When a substitutionally disordered alloy of Ca2.5Sr1.5IrO6 [R-3c] is calculated with r²SCAN, the volume is 14 Å³ per atom.
We ran r2SCAN with HSE06 band edges on Zn incorporated on the In sublattice in YMgInS4 [Imma] and found that its ZPL of the conduction-band-to-defect transition (initial charge state 0) is 1.17 eV, its relaxation energy for electron capture in charge state 0 is 0.72 eV, its avg. phonon energy (e⁻ capture at q = 0) is 25 meV, its Huang–Rhys factor S (lower bound, electron capture, q = 0) is 28.7 and its classical barrier for nonradiative electron capture in the 0 charge state is 0.07 eV.
When a vacant In site in InSiTe3 [C2/m] is calculated with r2SCAN+rVV10 with HSE06 band edges (remark: further charges may be stable), the zero-phonon line energy E_ZPL for capture of a hole by the defect with charge 0 is 0.58 eV, the relaxation energy for hole capture in charge state 0 is 0.27 eV, the ⟨ħω⟩ (h⁺ capture, initial q = 0) is 14 meV, the Huang–Rhys factor S (lower bound, hole capture, q = 0) is 19.4, the classical activation energy for non-radiative capture of a hole by the defect with charge 0 is 0.09 eV and the PL band maximum ħω_max for radiative capture of a VBM hole in charge state 0 is 0.31 eV.
When a vacant Te site in ZnBe3Te4 [P-43m] (Δμ at the growth limit of lowest defect ΔHf) is calculated with r2SCAN with HSE06 band edges (remark: further charges may be stable), the defect formation energy ΔHD,q (q = +2, EF = EV) is 1.06 eV, the defect formation energy ΔHD,q (q = +1, EF = EV) is 2.26 eV, the defect formation energy ΔHD,q (q = 0, EF = EV) is 2.96 eV, the defect formation energy ΔHD,q (q = -1, EF = EV) is 4.67 eV, the defect formation energy ΔHD,q (q = -2, EF = EV) is 6.91 eV and the defect formation energy ΔHD,q (q = -3, EF = EV) is 9.73 eV.
We ran r²SCAN on Al8Ge(301) [I4/mmm] (Al8Ge-terminated, with Al8Ge beneath) and found that its tensile surface stress τ averaged over in-plane directions is 2.1 N/m.
When a vacant Ag site in wurtz-kesterite Ag2CdSnS4 (lattice site 2a (0.26 0.33 0.75), growth environment most favourable for its incorporation) is calculated with r2SCAN+rVV10 with HSE06 band edges, the defect formation energy E^f for a mid-gap Fermi level is 0.67 eV.
When the (101) surface of stannite Cu2ZnSiTe4 [I-42m] (ending in half a plane of Zn over Te, from the bulk band edges) is calculated with HSE06, the ionization potential (IP) is 5.2 eV.
When YbB6(111) [Pm-3m] (terminated by 3 B, with Yb beneath) is calculated with r²SCAN, the outward displacement of the outermost B atoms relative to the slab centre is -0.16 Å.
We ran r2SCAN with HSE06 band edges on Cl incorporated on the O sublattice in SrSnO3 [Cmcm] (at (0, 0.37, 0.55), Wyckoff 8f, defect E_form minimized over allowed chemical potentials) (remark: further charges may be stable) and found that its defect formation energy E^f for a mid-gap Fermi level is 1.48 eV.
We ran PBE0 on Hf on Si's site next to P on Si's site in beta-Si3N4 [P63/m] and found that its E_bind (positive if bound) for Hf(Si)⁰ + P(Si)¹⁺ → (Hf(Si)-P(Si))¹⁺ is 0.26 eV and its E_bind (positive if bound) for Hf(Si)⁰ + P(Si)¹⁻ → (Hf(Si)-P(Si))¹⁻ is 0.91 eV.
When the N–Ti complex (N(O)–Ti(Hf)) in HfSiO4 [I4_1/amd] is calculated with PBE0, the E_bind (positive if bound) for N(O)¹⁻ + Ti(Hf)²⁻ → (N(O)-Ti(Hf))³⁻ is -1.12 eV.
When a neutral vacant O site in Mg5CdO6 [C2/m] (Wyckoff 8j, x = 0.24, y = 0.18, z = 0.24, oxygen-rich growth) is calculated with r²SCAN, the defect formation energy is 5.8 eV.
We ran r²SCAN on ScMg3Au2(001) [Pmc2_1] (terminated by half a plane of Mg, with Sc beneath) and found that its electron work function is 3.2 eV.
We ran r2SCAN with HSE06 band edges on a native O interstitial in fergusonite YNbO4 [C2/c] and found that its ε(2+/1+) − Ev is 0.57 eV, its Ec − ε(2+/1+) is 4.67 eV, its ε(1+/0) − Ev is 0.90 eV, its Ec − ε(1+/0) is 4.34 eV, its ε(0/2-) − Ev is 2.72 eV and its Ec − ε(0/2-) is 2.52 eV.
When a Sr antisite on the Ca site in SrCa8As6 [R-3] (Wyckoff position 6c at (0, 0, 0.33), growth conditions giving the defect its lowest formation energy) is calculated with r2SCAN+rVV10 with HSE06 band edges, the defect formation energy E^f for a mid-gap Fermi level is -0.08 eV.
When a neutral Fe vacancy in L10 FeNi [P4/mmm] (Fe-rich) is calculated with r²SCAN, the formation energy of the unrelaxed defect is 2.15 eV and the variation of the total magnetic moment is -1.8 μB.
We ran HSE06 on Ba2ZnO2F2(110) [I4/mmm] (terminated by half a plane of O, with Ba2ZnF2 beneath, from the bulk band edges) and found that its EA is 1.6 eV.
When a random alloy of Mo0.641Sn0.359S2 [R3m] is calculated with r2SCAN+rVV10, the ⟨dNN(Mo–S)⟩ is 2.43 Å and the ⟨dNN(Sn–S)⟩ is 2.60 Å.
When N incorporated on the S sublattice in arsenopyrite-type RuSbS is calculated with r2SCAN with HSE06 band edges, the number of unpaired electrons in the +1 charge state is 0.00, the number of unpaired electrons in the 0 charge state is 1 and the number of unpaired electrons in the -1 charge state is 0.00.
When KClO3(011) [Pnma] (O-terminated, with O and Cl beneath, from the bulk band edges) is calculated with r²SCAN, the ionization potential (IP) is 6.9 eV.
When Bi3Mn2Sb3O14(01-12) [R-3m] (terminated by half a plane of Bi2Sb2, with O beneath, from the bulk band edges) is calculated with HSE06, the EA is 2.0 eV.
We ran HSE06 on Rb2SrCr2O8(01-12) [R-3m] (O-terminated, with Rb beneath, from the bulk band edges) and found that its ionization potential (IP) is 7.7 eV.
When a vacant Ga site in Ga5As3S3 [Pmm2] (at (0, 0, 0), Wyckoff 1a) is calculated with r2SCAN with HSE06 band edges, the ε(2-/3-) − Ev is 1.16 eV and the Ec − ε(2-/3-) is 0.55 eV.
We ran r²SCAN on Sc2RuZn3(10-11) [R-3m] (Sc-terminated, with Zn beneath and, on the other side, RuZn2-terminated, with Sc beneath) and found that its surface energy γ̄ (mean of top and bottom surfaces) is 1.59 J/m² and its mean tensile surface stress τ (in-plane average) is 0.8 N/m.